{"formula": "wurtzite aluminium nitride", "case": "point defect C_N, net charge +5, off-centre C in the optimised geometry, akin to an interstitial with an adjacent vacancy", "xc": "HSE06 (partly with r2SCAN force constants) + T-matrix", "remark": "not checked against measurements; the defect's scattering is probably a little low; a charged defect's resonance can depend on the cell's size; the force constants are rough", "lowest resonant phonon-scattering frequency (sharp or broad, from the scattering phase shifts) [THz]": 5.0}
{"formula": "ZnInGaO4", "sg": "R3m", "case": "Li on In's site, ordered model, charge -2", "xc": "r2SCAN + T-matrix", "remark": "not checked against measurements; the defect's scattering is probably a little low; a charged defect's resonance can depend on the cell's size; the real, disordered material conducts heat much less well; rough, as an atom is too loosely held to be harmonic", "lowest resonant phonon-scattering frequency (sharp or broad, from the scattering phase shifts) [THz]": 4.1}
{"formula": "4H-carborundum", "case": "point defect Na_C, 4H phase, off-center Na_C(h) in the +3 charge state, akin to a vacancy-interstitial complex", "xc": "PBEsol (partly with r2SCAN force constants) + T-matrix", "remark": "not checked against measurements; the defect's scattering is probably a little low; a charged defect's resonance can depend on the cell's size; from a small supercell, whose images affect the defect strongly; rough, as a distortion around the defect is nearly unstable", "lowest resonant phonon-scattering frequency (sharp or broad, from the scattering phase shifts) [THz]": 3.0}
{"formula": "rutile tin(IV) oxide", "case": "point defect H_O, in the q = +1 charge state", "xc": "PBEsol (partly with r2SCAN force constants) + T-matrix", "remark": "not checked against measurements; the defect's scattering is probably a little low; a charged defect's resonance can depend on the cell's size; rough, as a distortion around the defect is nearly unstable", "lowest resonant phonon-scattering frequency (sharp or broad, from the scattering phase shifts) [THz]": 1.9}
{"formula": "β-Si3N4", "sg": "P63/m", "case": "Sb on Si's site, charge -1, Sb relaxed off the site, like an interstitial beside a vacancy", "xc": "r2SCAN + T-matrix", "remark": "not checked against measurements; the defect's scattering is probably a little low; a charged defect's resonance can depend on the cell's size; this method makes the pure crystal's conductivity far too high", "lowest resonant phonon-scattering frequency (sharp or broad, from the scattering phase shifts) [THz]": 3.3}
{"formula": "C", "sg": "Fd-3m", "case": "Ni on C's site, charge +2", "xc": "HSE06 (partly with r2SCAN force constants) + T-matrix", "remark": "not checked against measurements; from a small supercell, whose images affect the defect strongly", "lowest resonant phonon-scattering frequency (sharp or broad, from the scattering phase shifts) [THz]": 6.9}
{"formula": "diamond cubic elemental silicon", "case": "point defect Cu_i, neutral charge state with 1 unpaired electron", "xc": "r2SCAN + T-matrix", "remark": "not checked against measurements; leaves out scattering by the defect's spin or reorientation; sensitive to a small gap between the defect's levels", "lowest resonant phonon-scattering frequency (sharp or broad, from the scattering phase shifts) [THz]": 1.9}